orthorhombic GaSm2Te (space group Cmcm)
functional: DFT (r2SCAN)
volumetric mass density: 7.36 g/cc
energy relative to the most stable decomposition products: 12 meV/atom
density of states at the Fermi level: 0.51 per eV per atom

kesterite SnBeCu2S4
functional: DFT (r2SCAN)
volumetric mass density: 4.33 g/cc
energy relative to the most stable decomposition products: 16 meV/atom
cohesion energy: 3.94 eV/atom

orthorhombic Mn5GeSi2 (space group Cmcm), elements: metals
functional: r2SCAN+rVV10
formation energy of the most stable exchange antisite pair: 0.05 eV

monoclinic V2Nb2C3 (space group C2/m), tin dissolved at low concentration
functional: DFT (r2SCAN)
dissolution energy of tin: 4.41 eV
solution energy of Sn referenced to its chemical potential at saturation: 4.50 eV
volume change per Sn solute atom: 2.8 Å^3

Y4Se3S (space group R-3m), (01-15) surface
functional: DFT (r2SCAN)
surface energy per unit area: 0.7 J/m2

orthorhombic Zn2Au3Y (space group Pnma)
functional: DFT (r2SCAN)
volumetric mass density: 11.44 g/cc
energy relative to the most stable decomposition products: 43 meV/atom
cohesion energy: 3.42 eV/atom
density of states at the Fermi level: 0.46 per eV per atom

AlTa3C2 MAX phase, neutral point defect V_{Al}
functional: DFT (r2SCAN)
change in net spin moment caused by a single vacancy: 0.00 μB

orthorhombic Ta2HfC2 (space group Immm), (0 1 1)-oriented surface
functional: DFT (r2SCAN)
surface energy per unit area: 2.8 J/m2

orthorhombic Rh2Ni3 (space group Immm)
functional: DFT (r2SCAN)
volumetric mass density: 10.49 g/cc
energy relative to the most stable decomposition products: 18 meV/atom
cohesion energy: 4.95 eV/atom
density of states at the Fermi level: 0.95 per eV per atom

ThB6 (space group Pm-3m)
functional: DFT (r2SCAN)
ΔEf: -0.5 eV/atom
measured: formation enthalpy -228 kJ/mol (cubic, 298 K)

monoclinic Ni17O32As6 (space group P2/m)
functional: r2SCAN+U
volume: 10 Å³/atom

MgCdGe2P4 (space group I-4), (103) surface
functional: DFT (r2SCAN)
surface energy per unit area: 0.8 J/m2

orthorhombic Zr4ScN5 (space group Immm), (0 1 0)-oriented surface
functional: DFT (r2SCAN)
work function Φ: 2.1 eV

cubic GaPt2Ca3 (space group Fd-3m)
functional: DFT (r2SCAN)
total magnetic moment per atom: 0.1 Bohr magnetons per atom

ferberite (WFeO4) (space group P2/c)
functional: hybrid DFT (HSE06)
calculated band gap: 2.0 eV

CsSm5Te8 (space group C2/m)
functional: r2SCAN+rVV10
volume: 39 Å³/atom

triclinic WAl24Ga7N32 (space group P1), (0 1 1)-oriented surface
functional: DFT (r2SCAN)
surface energy per unit area: 2.1 J/m2

cubic RhFeNb6 (space group Pm-3), (1 0 0)-oriented surface
functional: r2SCAN+rVV10
surface energy per unit area: 2.9 J/m2

Zn3Mn9O16 (space group P-4m2), (001) surface, on: anion
functional: r2SCAN+U
anion-site hydrogen adsorption energy ΔE_ads: -0.91 eV

monoclinic Ta36SnBa5O96 (space group C2)
functional: DFT (r2SCAN)
total magnetic moment per atom: 0.0 Bohr magnetons per atom

orthorhombic Ti4ScN5 (space group Immm)
functional: RPBE
Ead of H using RPBE: 0.35 eV

tetragonal Pd2NaH2 (space group I4/mmm)
functional: DFT (r2SCAN)
ΔEf: -0.2 eV/atom

monoclinic Sn2CuAs3 (space group Cc), (1 1 -1)-oriented surface
functional: RPBE
surface energy per unit area: 0.4 J/m2

orthorhombic Pd2Se3 (space group Pmmn)
functional: DFT (r2SCAN)
volumetric mass density: 6.00 g/cc
energy relative to the most stable decomposition products: 10 meV/atom
cohesion energy: 3.50 eV/atom

MoRu2 (space group Cmcm)
functional: DFT (r2SCAN)
calculated band gap: 0.0 eV

cubic Ru2TaSc (space group Fm-3m)
functional: DFT (r2SCAN)
volume: 16 Å³/atom

ZrRu3C (space group Pm-3m), (100) surface
functional: DFT (r2SCAN)
molecular H2 adsorption energy (DFT, r2SCAN): -0.24 eV

GdCu2O4 (space group C2/c)
functional: DFT (r2SCAN)
rigidity modulus: 66 GPa
Young's modulus E: 176 GPa

hexagonal OsNd6Te2 (space group P-62m)
functional: DFT (r2SCAN)
B0: 57 GPa

ScPd6Ga (space group Cmmm)
functional: DFT (r2SCAN)
rigidity modulus: 37 GPa
Young's modulus E: 103 GPa

Mg3CoCr8F48 (space group P-1)
functional: r2SCAN+rVV10
volumetric mass density: 3.45 g/cc
energy relative to the most stable decomposition products: 10 meV/atom
cohesion energy: 4.04 eV/atom
density of states at the Fermi level: 0.27 per eV per atom

orthorhombic CrVO4 (space group Cmcm)
functional: r2SCAN+rVV10
total magnetic moment per atom: 0.0 Bohr magnetons per atom